Computed values

r2SCAN meta-GGA gives a willemite-type zinc germanate(11-20) slab a surface energy of 1.04 J/m2.